| Formula | Symmetry | System | Theory | Remark | Electron affinity χ [eV] | measured |
|---|---|---|---|---|---|---|
| NaMoF6 | Fm-3m | (001) surface plane, 4.2 Å thick layer | GGA-PBEsol | - | 5.1 | - |
| CdAlCl4 | P-1 | two-dimensional structure, 1 ML | mBEEF | - | 3.4 | - |
| La2AuP2O | C2/m | (110) surface plane, 4.0 Å thick layer | HSEsol+SOC | - | 2.6 | - |
| CdHg3Se2Te2 | R3m | (11-20) surface, 8.9 Å film | BEEF-vdW | - | 4.6 | - |
| MgSnN2 | I-42d | (110) surface plane, 8.5 Å thick layer | HSE06 hybrid DFT | - | 4.0 | - |
| WTiSiC3 | P3m1 | (11-20) surface plane, 4.7 Å thick layer | HSE06 hybrid DFT | - | 4.2 | - |
| plattnerite (PbO2) | - | (100) surface plane, 10.0 Å thick layer | N12 | - | 7.2 | - |
| GaP | P42/mnm | (001) surface plane, 7.7 Å thick layer | TPSS | - | 3.9 | GaP (cubic, F-43m): electron affinity 4 eV |
| UO2F2 | R-3m | two-dimensional structure, 1 ML | rVV10 | - | 6.8 | - |
| ZnO | I4/m | (110) surface plane, 17.4 Å thick layer | GGA-PBEsol | - | 4.6 | ZnO (wurtzite, P63mc): electron affinity 4.57 eV (298 K) |
| RbSnCl3 | Amm2 | (010) surface plane, 19.0 Å thick layer | HISS | doubtful: the cells may differ in a second way, such as a distortion that only some of them made, so their differences needn't come from the stated change | 2.8 | - |
| Bi4S5Se | C2/m | (010) surface, 6.1 Å film | PBEsol+D3 | - | 4.5 | - |
| SiGe | P21/m | (010) surface plane, H-capped slab of thickness 3.9 Å | HSE06 hybrid DFT | - | 2.6 | - |
| MoO2Cl2 | Pmc21 | two-dimensional structure, layer count 2 | rVV10 | - | 6.0 | - |
| Ba2GaSe | Cmcm | (001) surface plane, 4.5 Å thick layer | vdW-DF-cx | - | 1.1 | - |
| YScO4 | Cm | (010) surface plane, 5.3 Å thick layer | vdW-DF3-opt1 | - | 2.0 | - |
| In2Ga2PSb3 | P3m1 | (11-20) surface, 4.3 Å film | HSE06 hybrid DFT | - | 3.5 | - |
| In2Al2AsSb3 | P3m1 | (11-20) surface plane, 4.4 Å thick layer | GGA-PBEsol | - | 3.8 | - |
| LaInPo2 | Amm2 | (110) surface plane, 9.7 Å thick layer | TM | - | 3.3 | - |
| HfSSe | C2/c | two-dimensional structure, layer count 2 | DFT-LDA | - | 5.4 | - |
| Ge6SnSe8 | R-3 | sheet, 1 layer | r²SCAN+rVV10 | - | 4.7 | - |
| Mg3Se2Te | Cc | (010) surface plane, 19.4 Å thick layer | r²SCAN+rVV10 | - | 3.3 | - |
| SrTcO3 | - | (110) slab, ~10 Å thick, indexed on the ordered crystal's axes | HSEsol | - | 2.8 | - |
| Cd4HgSeTe4 | Cm | (010) surface plane, 4.5 Å thick layer | GGA-PBEsol | - | 3.5 | - |